{"compound": "ScInLa2Se6", "space_group": "Pm", "method": "OFR2", "remark": "doubtful", "CBM effective mass [m_0]": 0.37}
{"compound": "Br2Cl4Rb2Ti", "space_group": "I4/mmm, no. 139", "method": "HISS", "remark": "doubtful", "CBM effective mass [m_0]": 2.52}
{"compound": "K4AgAu3Zr2S8", "space_group": "C2", "method": "PBEsol", "CBM effective mass [m_0]": 0.32}
{"compound": "AsIn2PS6", "space_group": "Imm2, no. 44", "method": "r2SCAN", "CBM effective mass [m_0]": 0.53}